{"compound": "reconstructed NH2- and NH-terminated amorphous Si3N4 surface with 3.4 HCl/nm² added", "system": "recoil ejection of Cl from the surface, kick along the outward normal to the Cl atom, which has no covalent bonds to the surface and lies 1.36 Å below the highest atom, 1.16 nm² cell at 0 K", "method": "DFT-r2SCAN", "remark": "a learned potential made the glass", "Cl-H distance at its nearest contact with the surface (before the kick) [Å]": 2.06, "Bader charge of the kicked Cl (before the kick) [e]": -0.79}